Ge dangling bond with mixed back-bonding (two Si, one Ge) near SiO2-covered relaxed Si0.25Ge0.75(001), 1.4 Å into the Si0.25Ge0.75 from interface 1, total charge +1, reaction: Ge-H + H in a bond of the channel → bare Ge + H2; HSE06 (remark: one path at one site in one model; the reactants have a lower arrangement; this method missed its lab check); energy of the initial configuration referenced to the lone neutral dangling bond, a free H2 molecule and a hole at the Si0.25Ge0.75 VBM: 0.28 eV